First-principles data

* Pa2O4F (R-3m): HSE06 sizes of the largest moments within atomic spheres (Pa) 0.41 μB
* LaNiPtSn2 (P4/nmm): r2SCAN field gradient Vzz (La) 0.71 ×10²¹ V/m², field gradient's asymmetry (La) 0.00, quadrupole coupling size (La) 3.53 MHz, highest NQR line (La) 0.757 MHz, field gradient Vzz (Ni) -1.42 ×10²¹ V/m², field gradient's asymmetry (Ni) 0.00